Relaxed structures from a DFT study of one V atom on free-standing monolayer 1H-MoS2 with three empty S columns about one ring

They can include metastable forms and reference structures, such as a clean host or a free molecule. Learned potentials proposed many of the starting structures, and made any amorphous part.

A slab (Mo27S48V, net moment 1 μB), relaxed in r2SCAN+rVV10:
76
Lattice="14.2758 8.2421 0 -14.2758 8.2421 0 0 0 17" pbc="T T F"
S 0.022 3.384 6.917
S 3.162 3.548 6.932
S 1.57 6.323 6.948
S 4.737 6.389 6.925
S 7.942 6.4 6.924
S 11.296 6.576 6.915
S -9.595 9.145 6.93
S 9.496 9.096 6.854
S 3.118 9.169 6.943
S 6.291 9.17 6.922
S -7.911 11.888 6.934
S -3.144 3.534 6.958
S -6.37 3.681 6.95
S -1.582 6.277 6.987
S -7.998 6.438 6.967
S -4.76 6.362 6.974
S -11.376 6.599 6.951
S -6.334 9.148 6.955
S -3.151 9.131 6.969
S -0.02 9.132 6.965
S -4.686 11.937 6.955
S -1.52 12.005 6.965
S 1.496 12.018 6.971
S 4.663 11.975 6.96
Mo 0.352 1.573 8.431
Mo 11.06 9.884 8.44
Mo -1.547 4.393 8.522
Mo 1.595 4.444 8.484
Mo -4.757 4.513 8.518
Mo 4.763 4.545 8.48
Mo -6.362 7.314 8.515
Mo -3.161 7.266 8.522
Mo -0.004 7.254 8.507
Mo 3.148 7.3 8.488
Mo 6.329 7.322 8.472
Mo 9.545 7.329 8.474
Mo -9.621 7.367 8.516
Mo 12.625 7.62 8.513
Mo -11.176 9.974 8.488
Mo -7.941 10.065 8.492
Mo -4.734 10.079 8.506
Mo -1.578 10.093 8.512
Mo 1.545 10.1 8.504
Mo 4.704 10.099 8.488
Mo 7.897 10.065 8.463
Mo -6.32 12.824 8.482
Mo 6.291 12.841 8.502
Mo -3.088 12.924 8.497
Mo 3.054 12.927 8.514
Mo -0.024 12.995 8.509
Mo -12.748 7.574 8.552
S 3.175 3.558 10.029
S 1.589 6.318 10.035
S 4.75 6.389 10.031
S 7.94 6.413 10.027
S 9.502 9.123 10.025
S 3.134 9.159 10.041
S 6.308 9.163 10.024
S -7.913 11.9 10.034
S 7.889 11.884 10.038
S -4.697 11.954 10.035
S -1.532 12.013 10.047
S 1.492 12.009 10.045
S 4.671 11.954 10.041
V -1.389 1.474 10.146
S 0.1 3.354 10.102
S -3.107 3.459 10.087
S -1.569 6.283 10.053
S -7.996 6.429 10.055
S -4.765 6.362 10.066
S -11.331 6.586 10.11
S 11.27 6.581 10.077
S -3.155 9.143 10.059
S -0.011 9.13 10.05
S -9.594 9.168 10.059
S -6.345 9.163 10.054

A slab (Mo27S48V, net moment 1 μB), relaxed in r2SCAN+rVV10:
76
Lattice="14.2758 8.2421 0 -14.2758 8.2421 0 0 0 17" pbc="T T F"
S 3.012 14.707 6.841
S 3.113 3.67 6.904
S -9.575 9.157 6.919
S -0.017 3.356 6.964
S -3.154 3.545 7.013
S 6.364 3.674 6.974
S -1.607 6.307 7.018
S 1.54 6.33 7.002
S -8.013 6.434 6.995
S -4.785 6.389 7.007
S 4.758 6.422 6.974
S 8.002 6.444 7.005
S 11.373 6.589 7.009
S -3.176 9.143 7.005
S -0.033 9.118 6.997
S 3.133 9.144 6.982
S -6.35 9.167 6.993
S 6.342 9.169 6.99
S 9.604 9.164 7.001
S 1.491 11.946 6.959
S 4.695 11.914 6.971
S 7.9 11.913 7.002
S -4.69 11.956 7.012
S -1.547 11.984 6.989
Mo 1.236 15.369 8.227
Mo 3.127 1.846 8.447
Mo -0.21 1.587 8.525
Mo 1.544 4.444 8.528
Mo 4.744 4.572 8.499
Mo 7.963 4.601 8.539
Mo -6.396 7.33 8.547
Mo 3.144 7.294 8.534
Mo 6.357 7.335 8.538
Mo -9.677 7.373 8.491
Mo -7.971 10.075 8.516
Mo -1.588 10.082 8.546
Mo 1.542 10.072 8.531
Mo 4.718 10.081 8.535
Mo 7.932 10.081 8.548
Mo 6.272 12.837 8.535
Mo 3.071 12.875 8.476
Mo 0.005 12.973 8.503
Mo -1.574 4.425 8.555
Mo -4.778 4.549 8.557
Mo -3.189 7.288 8.56
Mo -0.029 7.265 8.551
Mo 9.621 7.366 8.566
Mo 12.731 7.594 8.611
Mo 11.196 9.98 8.559
Mo -4.752 10.091 8.551
Mo -3.08 12.911 8.562
V -12.639 8.798 9.885
S 2.765 14.824 9.994
S -0.009 3.302 10.126
S -3.154 3.551 10.105
S 3.138 3.59 10.051
S 6.335 3.672 10.063
S -1.597 6.307 10.098
S 1.557 6.315 10.078
S -8.066 6.448 10.063
S -4.799 6.392 10.106
S 4.751 6.392 10.075
S 7.977 6.437 10.088
S -0.022 9.131 10.091
S 3.13 9.147 10.084
S -9.659 9.164 10.065
S -6.381 9.175 10.088
S -3.172 9.153 10.103
S 6.327 9.168 10.091
S 9.593 9.177 10.109
S 4.653 11.949 10.064
S 7.878 11.916 10.094
S -4.707 11.953 10.093
S -1.513 11.995 10.078
S 1.503 11.986 10.053
S 11.308 6.562 10.159

A slab (Mo27S48V, net moment 3 μB), relaxed in r2SCAN+rVV10:
76
Lattice="14.2758 8.2421 0 -14.2758 8.2421 0 0 0 17" pbc="T T F"
S 0.013 3.51 6.841
S -3.162 3.626 6.918
S 9.524 9.116 6.904
S 3.166 3.573 6.958
S -6.383 3.686 6.972
S -1.585 6.34 6.994
S -4.783 6.414 6.991
S 1.591 6.363 6.969
S 4.772 6.396 6.981
S 8.005 6.424 7.001
S -8.029 6.457 7.01
S 11.361 6.562 6.964
S -0.01 9.14 7
S -9.625 9.165 6.988
S -6.349 9.176 7.003
S -3.159 9.158 7.006
S 3.145 9.162 6.989
S 6.317 9.165 6.972
S -7.898 11.909 6.995
S -4.677 11.951 7.017
S -1.512 11.992 7.013
S 1.518 11.991 7
S 4.675 11.963 7.003
S 2.862 14.81 7.009
Mo 0.33 1.641 8.227
Mo 11.095 10.041 8.446
Mo 3.019 1.772 8.502
Mo -1.565 4.43 8.49
Mo 1.571 4.477 8.475
Mo -4.759 4.557 8.515
Mo 4.764 4.554 8.529
Mo -6.383 7.336 8.549
Mo -3.169 7.293 8.545
Mo 0.004 7.268 8.534
Mo 3.168 7.3 8.533
Mo 6.368 7.331 8.532
Mo 9.637 7.37 8.527
Mo -7.956 10.081 8.544
Mo 1.561 10.084 8.547
Mo 4.727 10.093 8.536
Mo 7.926 10.077 8.498
Mo 6.291 12.85 8.538
Mo -1.285 15.518 8.527
Mo -9.661 7.373 8.56
Mo -4.736 10.091 8.559
Mo -1.57 10.084 8.556
Mo -6.296 12.839 8.55
Mo -3.064 12.921 8.555
Mo 3.067 12.904 8.565
Mo 0.015 12.96 8.559
Mo 1.314 15.485 8.612
V -1.319 1.15 9.886
S 0.035 3.236 9.994
S -3.126 3.551 10.064
S 3.125 3.563 10.052
S -1.57 6.288 10.062
S 1.582 6.31 10.063
S -8.018 6.444 10.091
S -4.774 6.383 10.086
S 4.77 6.391 10.082
S 8.01 6.446 10.077
S 11.402 6.595 10.127
S -3.155 9.144 10.104
S -0.002 9.119 10.092
S -9.651 9.189 10.077
S -6.361 9.173 10.101
S 3.154 9.15 10.09
S 6.346 9.173 10.074
S 9.579 9.178 10.051
S -7.916 11.912 10.089
S 4.694 11.945 10.086
S 7.909 11.905 10.061
S -4.683 11.96 10.098
S -1.518 11.989 10.105
S 1.513 11.974 10.109
S 2.92 14.766 10.159

A slab (Mo27S48V, net moment 1 μB), relaxed in r2SCAN+rVV10:
76
Lattice="14.2758 8.2421 0 -14.2758 8.2421 0 0 0 17" pbc="T T F"
S -0.032 3.504 6.84
S 3.143 3.62 6.918
S -9.542 9.109 6.903
S -3.185 3.565 6.958
S 6.363 3.68 6.973
S 1.566 6.334 6.994
S -8.024 6.416 7.001
S -4.791 6.388 6.981
S -1.611 6.356 6.969
S 4.764 6.408 6.991
S 8.009 6.45 7.011
S -0.009 9.134 7
S -6.336 9.157 6.972
S -3.165 9.155 6.989
S 3.14 9.152 7.006
S 6.329 9.169 7.003
S 9.605 9.158 6.988
S 4.657 11.945 7.017
S 7.879 11.902 6.996
S -4.695 11.955 7.003
S -1.539 11.983 7
S 1.492 11.987 7.013
S -2.884 14.801 7.009
S 2.895 14.799 6.964
Mo -0.347 1.634 8.227
Mo -11.114 10.034 8.445
Mo -3.038 1.764 8.502
Mo 1.546 4.424 8.49
Mo -4.783 4.546 8.529
Mo -1.59 4.47 8.475
Mo 4.74 4.55 8.515
Mo 7.965 4.601 8.538
Mo -6.387 7.323 8.533
Mo -3.187 7.293 8.533
Mo -0.023 7.261 8.534
Mo 3.15 7.286 8.546
Mo -9.656 7.363 8.527
Mo -7.945 10.07 8.498
Mo -4.747 10.085 8.536
Mo -1.58 10.076 8.547
Mo 7.937 10.074 8.544
Mo 1.267 15.516 8.527
Mo 6.363 7.329 8.55
Mo 9.641 7.366 8.561
Mo 1.55 10.078 8.556
Mo 4.716 10.085 8.559
Mo 6.277 12.832 8.55
Mo -3.088 12.895 8.566
Mo 3.044 12.915 8.554
Mo -0.036 12.954 8.559
Mo -1.337 15.475 8.612
V 1.3 1.147 9.886
S -0.055 3.231 9.993
S 3.107 3.543 10.064
S -3.144 3.555 10.052
S -1.601 6.303 10.063
S 1.55 6.281 10.062
S -8.029 6.438 10.077
S -4.79 6.384 10.082
S 4.754 6.376 10.087
S 7.998 6.437 10.092
S -3.173 9.143 10.09
S -0.018 9.112 10.093
S 3.135 9.138 10.105
S -9.598 9.171 10.051
S -6.366 9.166 10.074
S 6.341 9.167 10.101
S 9.632 9.182 10.077
S -7.929 11.898 10.062
S -4.715 11.937 10.087
S 7.896 11.905 10.09
S -1.533 11.966 10.109
S 1.497 11.984 10.104
S 4.663 11.953 10.097
S 2.854 14.831 10.126
S -2.941 14.758 10.16

A slab (Mo27S48V, net moment 1 μB), relaxed in r2SCAN+rVV10:
76
Lattice="14.2758 8.2421 0 -14.2758 8.2421 0 0 0 17" pbc="T T F"
S -11.227 6.519 6.841
S -1.618 11.952 6.903
S 1.563 11.954 6.918
S -0.018 3.341 7.008
S -3.13 3.584 7
S 3.127 3.588 6.988
S -6.363 3.685 7
S 6.367 3.711 6.996
S -1.577 6.332 7.003
S 1.58 6.324 7.011
S -4.767 6.406 6.989
S 4.774 6.42 7.003
S -7.968 6.46 6.97
S 8.015 6.48 7.018
S 11.367 6.579 6.964
S 0.003 9.135 6.973
S -9.598 9.219 6.959
S -6.349 9.198 6.982
S -3.179 9.152 6.973
S 3.166 9.156 6.991
S 6.354 9.19 7.006
S 9.633 9.2 7.013
S -4.708 11.984 7.001
S 4.701 11.963 6.994
Mo -12.689 7.727 8.227
Mo -0.03 12.85 8.445
Mo -7.978 4.633 8.534
Mo -4.761 4.574 8.547
Mo 4.754 4.575 8.544
Mo -3.17 7.311 8.536
Mo 0 7.287 8.538
Mo 3.164 7.31 8.55
Mo -9.612 7.386 8.476
Mo -6.368 7.357 8.533
Mo 12.802 7.631 8.527
Mo -11.231 9.992 8.502
Mo -7.949 10.112 8.53
Mo -4.742 10.113 8.533
Mo -1.585 10.089 8.498
Mo 1.569 10.106 8.515
Mo 4.734 10.114 8.546
Mo -3.073 12.925 8.527
Mo 3.056 12.934 8.49
Mo -0.207 1.664 8.611
Mo -3.04 1.798 8.558
Mo -1.566 4.47 8.565
Mo 1.557 4.454 8.561
Mo 7.973 4.634 8.551
Mo 6.374 7.358 8.559
Mo 9.661 7.392 8.554
Mo 7.951 10.104 8.556
V 0.34 14.785 9.886
S -11.452 6.675 9.994
S -3.148 3.588 10.109
S 3.134 3.553 10.077
S -6.377 3.703 10.093
S 6.36 3.695 10.09
S 1.574 6.341 10.091
S -4.773 6.42 10.09
S -1.582 6.358 10.087
S 4.766 6.411 10.101
S -8.019 6.479 10.064
S 8.019 6.471 10.098
S 11.416 6.598 10.126
S -9.627 9.188 10.052
S -6.354 9.199 10.082
S -3.157 9.173 10.075
S -0.009 9.161 10.061
S 3.143 9.18 10.087
S 6.344 9.201 10.104
S 9.628 9.197 10.104
S -4.687 11.978 10.077
S -1.536 11.97 10.051
S 1.514 12.023 10.064
S 4.663 12.002 10.062
S -0.026 3.412 10.159
